{"formula": "stack of SiO2 on Si0.5Ge0.5(001) strained to Si", "case": "heterointerface 2", "xc": "DFT (r2SCAN)", "remark": "one small model of the interface; the alloy is an ordered stand-in; the same calculation in HSE06 missed its lab check", "valence band offset (VBM of Si0.5Ge0.5 less that of amorphous SiO2) [eV]": 4.04, "conduction band offset (CBM of amorphous SiO2 less that of Si0.5Ge0.5) [eV]": 1.90}
{"formula": "a-Si3N4 with 4.3 NH2/nm² and 4.3 NH/nm²", "case": "reaction [C6H4N3]* + MoO2Cl2 → Cl* + [C6H4N3]MoO2Cl at a full inhibitor layer of benzotriazole (bound by benzotriazole + NH2* → C6H4N3* + NH3; 3.4 per nm²), less one molecule per cell,, 1.16 nm² surface unit cell", "xc": "rev-vdW-DF2//r2SCAN+rVV10", "remark": "not checked against measurements; its edge-sharing tetrahedra may be unusually reactive; one patch of a glass that a learned potential made; the slab has a lower form", "reaction energy (from the separated reactants to the adsorbed products) [eV]": -0.15, "reaction energy (from the separated reactants to the separated products) [eV]": 0.50}
{"formula": "TiO2 anatase", "case": "(100) film at +0.5% biaxial strain, space group Imma, the ideal anatase cell's axes", "xc": "DFT (PBEsol)", "remark": "the same calculation in r2SCAN+rVV10 missed its lab check; r2SCAN+rVV10 missed a lab check of how strain shifts anatase's soft mode", "soft-mode frequency along a [cm-1]": 235, "soft-mode frequency along b [cm-1]": 214, "soft-mode frequency along c [cm-1]": 322, "soft-mode share of the ionic permittivity along a": 0.80, "soft-mode share of the ionic permittivity along b": 0.86, "soft-mode share of the ionic permittivity along c": 1}
{"formula": "rutile TiO2 with 1 Sn for Ti in 8 formula units", "case": "(101) film clamped to the lattice of SnO2, space group P1, the ideal rutile cell's axes, single domain at 0 K and fixed strain", "xc": "DFT-LDA", "remark": "the same calculation in r2SCAN+rVV10 missed its lab check; for one orientation of the dopants; the cell is polar, so this may be a frozen ferroelectric's response; r2SCAN+rVV10 missed a lab check of how strain shifts anatase's soft mode; undoped rutile TiO2 comes out much too soft", "polarization induced by 1 MV/cm (normal to the film, in the softer sense) [μC/cm²]": 9.32, "energy density stored at 1 MV/cm (normal to the film, in the softer sense) [J/cm³]": 4.62}
{"formula": "a-BN with sp² hybridization", "case": "reaction B-N + H2 → B-H + H-N of one molecule with one B-N bond, for one representative 1.44 Å B–N bond, attacked B coordinated by 3 N, leaving N by 3 B, at 110° and 119° to the breaking bond", "xc": "PBE0-D3(BJ) on r2SCAN+rVV10 geometries", "remark": "the same calculation in r2SCAN+rVV10 missed its lab check on reaction energies; the glass is a bond-switching model", "reaction energy (from the free gas and the empty glass, negative if favourable) [eV]": 0.31}
{"formula": "(0001)-oriented α-Al2O3 with a hydroxylated surface, 15.3 bridge-bonded OH per nm²", "case": "reaction (O)2Al(OiPr)* + H2O → (O)2Al(OH)* + iPrOH (co-reactant's ligand exchange; following O-H* + AlMe2(OiPr) → O-AlMe(OiPr)* + CH4 and then O-H* + O-AlMe(OiPr)* → (O)2Al(OiPr)* + CH4; the grafted Al is bonded to one Al, two O and one OH of the surface), surface cell area 1.37 nm²", "xc": "r2SCAN+rVV10", "remark": "not checked against measurements", "adsorption energy before reaction (negative if bound) [eV]": -0.83, "reaction energy (from the separated reactants to the separated products) [eV]": 0.15, "reaction energy (from the separated reactants to the adsorbed products, before desorption) [eV]": -0.59, "desorption energy of the gaseous product [eV]": 0.74}
{"formula": "hydroxylated α-cristobalite SiO2(101) (single silanols, 4.9 OH/nm²)", "case": "O atom (in C10H12HfLaO3; bonded to Hf and La; accepting an H bond from O) of the adsorbed product of the step Hf-O-H* + LaCp3 → Hf-O-La(C5H5)2* + CpH (earlier: HfCl4 binds at O-H and loses Cl as HCl, then H2O replaces the grafted group's Cl with OH, releasing HCl (three times)), at a coverage of 0.61/nm²", "xc": "r2SCAN ΔSCF on r2SCAN+rVV10 geometries", "remark": "its lab check passed, but had no case like this; the product may have lower forms", "core-level O 1s binding energy (from the vacuum level of the adsorbate-free surface, calibrated to one measured line) [eV]": 535.51, "core-level O 1s binding-energy shift (relative to the substrate's own line) [eV]": -2.46, "initial-state part of the O 1s shift (relative to the substrate's own line) [eV]": -1.14, "final-state (screening) part of the O 1s shift (relative to the substrate's own line) [eV]": -1.32}
{"formula": "amorphous mixed oxide of indium, gallium and zinc in the atomic proportions 1:3:2", "case": "Ga atom (bonded to 4 O; 3.98 Å from the defect) at interstitial H (charge -1; as H on metal; nearest metals Ga at 1.5 Å, Zn at 2.5 Å, In at 2.5 Å, Ga at 3.0 Å and Zn at 3.4 Å)", "xc": "DFT (r2SCAN)", "remark": "not checked against measurements; a learned potential made the glass; usually not the lowest form at this charge; without the cell's charged background, about 0.2 eV higher per unit of positive charge; with the core hole its sign may differ", "initial-state Ga 1s binding-energy shift (relative to its element's mean in the defect-free film) [eV]": 0.00, "initial-state Ga 1s binding-energy shift (relative to the same atom without the defect) [eV]": 0.00}
{"formula": "fluorine-on-oxygen substitutional defect in amorphous indium-gallium-zinc oxide (In:Ga:Zn molar ratio of 1:4:1)", "case": "site-averaged, EF at the CBM, relative to ½F2 and ½O2", "xc": "HSE06 (relaxed in HSE06)", "remark": "a learned potential made the glass; not checked against measurements", "formation energy (charge +1) [eV]": -0.35}
{"formula": "the reaction CC(O)CHC(CF2)O* → CHC(CF2)O* + CCO* on Cu(111)", "xc": "harmonic transition-state theory on r2SCAN+rVV10//rev-vdW-DF2", "remark": "the same calculation in rev-vdW-DF2 missed its lab check on barriers; a lower path, on which other bonds change too, may exist", "log10 of the forward rate constant in s⁻¹ (200 °C)": 6.1, "log10 of the forward rate constant in s⁻¹ (300 °C)": 7.4, "log10 of the forward rate constant in s⁻¹ (400 °C)": 8.3, "log10 of the backward rate constant in s⁻¹ (300 °C, per site at unit coverages)": 3.7}
{"formula": "wurtzite GaN with Sc on 50% of the cation sites", "case": "(0001) film at +1% biaxial strain, one quasi-random Ga24Sc24N48 cell", "xc": "DFT (PBEsol)", "remark": "not checked against measurements", "static permittivity perpendicular to c (at fixed strain)": 11.97, "static permittivity along c (at fixed strain)": 18.21}
{"formula": "Al(hfac)(CH3) adsorbed on Al-terminated θ-CuAl2(001)", "case": "hfac: hexafluoroacetylacetonate", "xc": "RPBE//rev-vdW-DF2", "remark": "the same calculation in rev-vdW-DF2 missed its lab check", "formation energy (against Al(s), CH4(g), H2O(g), HF(g) and H2(g)) [eV]": 9.68}
{"formula": "bare Ru(0001) versus methylated amorphous SiO2 (a model of SiOCH), with 2.8 Si-CH3 and 1.4 OH per nm²", "case": "initial uptake of (1-ethyl-1,4-cyclohexadiene)(ethylbenzene)ruthenium after the inhibitor butanal (100 Pa; a layer with a one-molecule gap in each cell wherever it stays), precursor at 10 Pa", "xc": "transition-state theory on r2SCAN+rVV10 (no better than guessing on published processes)", "remark": "this method missed its lab check on sticking probabilities; first steps on ideal surfaces, not a film's selectivity; one patch of a glass that a learned potential made; the limits are for a further step that takes 1 s or no time; the slab may have a lower form; this approach missed its lab check on selectivity; uptake on Ru(0001) is rough; uptake on SiOCH may be too low", "lower limit of log10 of the uptake rate on Ru(0001) over that on SiOCH (150 °C)": -0.1, "lower limit of log10 of the uptake rate on Ru(0001) over that on SiOCH (250 °C)": 0.3, "lower limit of log10 of the uptake rate on Ru(0001) over that on SiOCH (350 °C)": 0.6, "upper limit of log10 of the uptake rate on Ru(0001) over that on SiOCH (150 °C)": 1.9, "upper limit of log10 of the uptake rate on Ru(0001) over that on SiOCH (250 °C)": 4.5, "upper limit of log10 of the uptake rate on Ru(0001) over that on SiOCH (350 °C)": 5.4}
{"formula": "bare Ru(0001) facet", "case": "reaction Ru(EtCp)2 → C14H17Ru* + H* (dissociative adsorption), surface cell area 1.01 nm²", "xc": "rev-vdW-DF2//r2SCAN+rVV10", "remark": "r2SCAN+rVV10 missed its lab check on barriers; crowded by its periodic images", "activation barrier (from the adsorbed state) [eV]": 0.89, "transition-state energy (relative to the separated reactants) [eV]": -0.49, "reverse barrier [eV]": 0.73, "overall barrier (largest rise from any state to a later one) [eV]": 0.89}
{"formula": "reaction WF(OH)(g) → W(OH)(g) + F(g)", "xc": "ωB97M-V//ωB97X-D3(BJ)", "remark": "not checked against measurements; a ground state's spin is unsure", "bond dissociation energy at 0 K [eV]": 6.40}
{"formula": "the gas-phase dissociative ionization e⁻ + WO2Me → WO2⁺ + CH3 + 2 e⁻", "xc": "CCSD(T)//ωB97X-D3(BJ)", "remark": "not checked against measurements; some of this molecule's thresholds have a large triples correction", "thermochemical threshold energy at 0 K [eV]": 11.95}
{"formula": "free-standing rock-salt (Fm-3m) MgO(110) slab with 10 cation layers", "case": "2×2 cell, with 1 × (3 O replaced by 2 N) on each face per 50 Å² cell", "xc": "one-shot HSE06 on r2SCAN+rVV10 orbitals and geometries", "remark": "not checked against measurements; the k-mesh can miss a band edge", "electron affinity (from the bulk band edge, mean of both faces) [eV]": -0.14}
{"formula": "interfacial N in the Ir(111)/Ti-TiN(111) coincidence interface (Ti-terminated TiN)", "case": "one solute per 1.02 nm² of interface, lattice-matched at 16:13 surface cells with a 13.9° twist, mismatch strain of 0.8% and 0.8% taken up by TiN", "xc": "DFT (r2SCAN)", "remark": "not checked against measurements; an idealized interface, with no sites tried inside the TiN", "segregation energy from an interstitial site in bulk Ir (negative if bound) (most stable site) [eV]": -2.58}
{"formula": "second transition state in the aqueous cleavage of the Si-N bond of Si(NH2)3-N(SiH3)2 (a cluster model of silicon nitride) by OH⁻ with N(CH3)4⁺", "case": "3 further explicit waters, etchant at 1 mol/L, its parts already together, associative path; at this point: Si-N breaks and H transfer", "xc": "B3LYP-D4/C-PCM", "Si-N distance (bond to the leaving group) [Å]": 2.487, "magnitude of the imaginary frequency [cm-1]": 151}
{"formula": "SrTiO3–BaTiO3 perovskite superlattice with (111) orientation", "case": "2 and 2 cation planes in turn, stress-free, space group Cm, pseudocubic axes a ≤ b ≤ c, single domain at 0 K and fixed strain", "xc": "DFT (PBEsol)", "remark": "the same calculation in r2SCAN+rVV10 missed its lab check; the cell is polar, so this may be a frozen ferroelectric's response; omits the quantum motion that keeps real SrTiO3 non-polar", "lowest principal static permittivity": 62.7, "middle principal static permittivity": 122, "highest principal static permittivity": 153}
{"formula": "amorphous mixed oxide of indium, gallium and zinc in the atomic proportions 5:1:6", "case": "O atom (bonded to 1 In and 3 Zn at 1.98 to 2.09 Å), sample 3, generated by quenching, no defect introduced", "xc": "DFT (r2SCAN)", "remark": "such values missed their lab check; a learned potential made the glass; the sign means little, as η is near 1", "quadrupole coupling C_Q of ¹⁷O [MHz]": -2.27, "field-gradient asymmetry η": 0.96}
{"formula": "protolytic elimination of HCl from PtCl2(CO)2 + CH3OH to form Pt(CH3O)Cl(CO)2 in the gas phase", "xc": "transition-state theory with Eckart tunneling on r2SCAN-D4//ωB97X-D3(BJ)", "remark": "the same calculation in ωB97M-V missed its lab check on rates; one step's saddle wasn't found in DFT", "log10 of the rate constant in cm³ molecule⁻¹ s⁻¹ (100 °C, high-pressure limit)": -28.5, "log10 of the rate constant in cm³ molecule⁻¹ s⁻¹ (200 °C, high-pressure limit)": -25.5, "log10 of the rate constant in cm³ molecule⁻¹ s⁻¹ (300 °C, high-pressure limit)": -23.5, "log10 of the rate constant in cm³ molecule⁻¹ s⁻¹ (400 °C, high-pressure limit)": -22.1}
{"formula": "a single Ni adatom on Si(100)-(2×1), with one H on each dimer atom", "case": "including any reaction with the surface", "xc": "DFT (PBEsol)", "remark": "the same calculation in r2SCAN+rVV10 missed its lab check; an atom lies within the surface; it reacts with the surface, and a lower structure may well be missing", "binding energy against the free atom (positive if bound) [eV]": 5.08}
{"formula": "Sb-doped wurtzite GaN with Sb on 25% of cation sites", "case": "stress-free, Ga36Sb12N48 SQS supercell, one configuration, monodomain", "xc": "hybrid DFT (HSE06)", "remark": "the same calculation in r2SCAN+rVV10 missed its lab check", "piezoelectric constant d31 [pm/V]": 1.3, "piezoelectric constant d15 [pm/V]": -5.6}